First-principles data

When GeI2 on Mo0.75W0.25Se2 is calculated with r²SCAN+rVV10 with HSE06 band edges (remark: this method failed a lab check: barrier for holes), the valence-band offset (bottom layer minus the top layer) is 0.724 eV.

We ran r²SCAN+rVV10 with HSE06 band edges on Ta(110) on corundum-structured Al2O3(0001) and found that its Ec − EF at the interface is 4.12 eV.

We ran r²SCAN+rVV10 on C2/m Al2O3(100) grown on P6_3/mmc WSe2(0001) and found that its work of interfacial separation is 0.384 J m-2, its closest atomic contact across the interface is 3.18 angstrom and its potential step due to the interface dipole is 0.123 eV.

When As in Ag at 550 K is calculated with r2SCAN, the Gibbs energy of GB segregation is -0.214 eV, the E_seg,min is -0.535 eV and the change in crystal volume due to one solute atom is 1.90 Å³.

We ran r²SCAN+rVV10 on Sr(001) on CaF2(111) (remark: this method failed a lab check: a work of adhesion's change between two substrates) and found that its work of separation (WoS) is 0.380 J m-2, its adhesion work (no more than twice the surface energy of the metal) is 0.385 J m-2 and its angle of contact is 94.6 deg.

When Fm-3m Li2Te(111) grown on Fm-3m SnF3(111) is calculated with r²SCAN+rVV10, the work of interfacial separation is 0.789 J m-2, the closest atomic contact across the interface is 1.80 angstrom and the potential step due to the interface dipole is -0.758 eV.

We ran r²SCAN+rVV10 on P6/mmm AlB2(10-12) grown on I4_1/amd YVO4(100) (remark: this method failed a lab check: work of separation) and found that its work of interfacial separation is 1.22 J m-2.

We ran r²SCAN+rVV10 with HSE06 band edges on Fm-3m Rh(100)/Pnnm InS(100), lattice match 3 (remark: this method failed a lab check: a barrier's change between two metals on one substrate) and found that its Ec − EF at the interface is 0.420 eV and its EF − Ev at the interface is 1.47 eV.

We ran r²SCAN+rVV10 on Fd-3m TiW(110) [bcc (110)] grown on Immm Rb2PtS2(011) (remark: this method failed a lab check: work of separation) and found that its work of interfacial separation is 1.43 J m-2.

We ran r²SCAN+rVV10 on P43212 Cu2S(101) on R-3m Ba3As2O8(01-12) and found that its work of interfacial separation is 0.610 J m-2, its closest atomic contact across the interface is 1.92 angstrom and its potential step due to the interface dipole is 1.67 eV.

When R-3m Bi2Se3(0001) with a P-3m1 HfS2(0001) overlayer is calculated with r²SCAN+rVV10 with HSE06 band edges, the valence-band offset (film minus the substrate) is -0.861 eV.

When Pm-3m LuPd(100) grown on I4/mcm BaTe2(112) is calculated with r²SCAN+rVV10 (remark: this method failed a lab check: work of separation), the work of interfacial separation is 2.11 J m-2.

We ran r²SCAN+rVV10 with HSE06 band edges on P4/mmm TiAl(101)/P6_3/mmc MoTe2(0001) (remark: this method failed a lab check: a barrier's change between two metals on one substrate) and found that its Ec − EF at the interface is 0.343 eV and its EF − Ev at the interface is 0.865 eV.

When I-42d CdSiAs2(101) grown on Pbca PdSe2(001) is calculated with r²SCAN+rVV10, the work of interfacial separation is 0.361 J m-2, the closest atomic contact across the interface is 2.59 angstrom and the potential step due to the interface dipole is -0.281 eV.

When hexagonal CoTe (space group #194) is calculated with r2SCAN, the largest atom-resolved magnetic moment is 1.53 μB, the magnetization is 0.00 T, the abs((N_↑ − N_↓)/(N_↑ + N_↓)) at EF is 0.00 % and the energy gain of the FM state over the most stable alternative spin configuration is -8 meV per magnetic atom.

When Tl on AlSb(110) is calculated with r2SCAN, the interface energy per unit area is 0.580 J m-2.